DFT results

- non-crystalline InGaZnO4 formed by cooling at 270 kelvin per picosecond, hydroxyl's H at interstitial H (charge +1): DFT-r2SCAN (remark: such values missed their lab check, which had only other elements; a learned potential made the glass; some sites include a lasting rearrangement of the glass) size of the quadrupole coupling C_Q of ²H (mean over 32 sites) 0.246 MHz, size of the quadrupole coupling C_Q of ²H (lowest of 32 sites) 0.130 MHz, size of the quadrupole coupling C_Q of ²H (highest of 32 sites) 0.306 MHz, scatter (1σ) of the size of the quadrupole coupling C_Q of ²H (over 32 sites) 0.049 MHz, size of the quadrupole coupling C_Q of ²H (mean over the 6 sites where its O is bonded to 2 In and 1 Zn) 0.253 MHz, size of the quadrupole coupling C_Q of ²H (mean over the 4 sites where its O is bonded to 1 In and 1 Ga) 0.238 MHz
- amorphous mixed oxide of indium, gallium and zinc in the atomic proportions 1:3:6, hydroxyl's H at interstitial H (charge +1): DFT-r2SCAN (remark: such values missed their lab check, which had only other elements; a learned potential made the glass; some sites aren't minima in HSE06; some sites include a lasting rearrangement of the glass) size of the quadrupole coupling C_Q of ²H (mean over the 3 sites where its O is bonded to 3 Zn) 0.195 MHz
- a-In-Ga-O (cation ratio In:Ga = 1:1), H on metal at an O vacancy holding two H (charge 0): DFT-r2SCAN (remark: such values missed their lab check, which had only other elements; a learned potential made the glass; some sites include a lasting rearrangement of the glass) size of the quadrupole coupling C_Q of ²H (mean over 8 sites) 0.065 MHz, size of the quadrupole coupling C_Q of ²H (lowest of 8 sites) 0.028 MHz, size of the quadrupole coupling C_Q of ²H (highest of 8 sites) 0.086 MHz, scatter (1σ) of the size of the quadrupole coupling C_Q of ²H (over 8 sites) 0.021 MHz
- amorphous mixed oxide of indium, gallium and zinc in the atomic proportions 5:1:3, H on metal at interstitial H (charge -1): DFT-r2SCAN (remark: such values missed their lab check, which had only other elements; a learned potential made the glass; some sites include a lasting rearrangement of the glass; most sites probably have a lower form) size of the quadrupole coupling C_Q of ²H (mean over 16 sites) 0.052 MHz, size of the quadrupole coupling C_Q of ²H (lowest of 16 sites) 0.022 MHz, size of the quadrupole coupling C_Q of ²H (highest of 16 sites) 0.096 MHz, scatter (1σ) of the size of the quadrupole coupling C_Q of ²H (over 16 sites) 0.022 MHz, size of the quadrupole coupling C_Q of ²H (mean over the 4 sites where it's bonded to 2 In) 0.042 MHz, size of the quadrupole coupling C_Q of ²H (mean over the 5 sites where it's bonded to 1 In and 1 Zn) 0.060 MHz
- amorphous In-Ga-Zn oxide (In:Ga:Zn = 3:1:2), H on metal at an O vacancy holding two H (charge 0): LAK on r2SCAN geometries (remark: such values missed their lab check, which had only other elements; a learned potential made the glass; some sites include a lasting rearrangement of the glass) size of the quadrupole coupling C_Q of ²H (mean over 10 sites) 0.061 MHz, size of the quadrupole coupling C_Q of ²H (lowest of 10 sites) 0.038 MHz, size of the quadrupole coupling C_Q of ²H (highest of 10 sites) 0.091 MHz, scatter (1σ) of the size of the quadrupole coupling C_Q of ²H (over 10 sites) 0.015 MHz